{"compound": "YMoW3Cu3O12", "space_group": "R-3", "method": "HSE03", "remark": "doubtful: it includes the strain energy of another functional's geometry", "ΔH_mix relative to YW4Cu3O12 (Im-3) and YMo4Cu3O12 (Im-3) [meV atom⁻¹]": -82.65}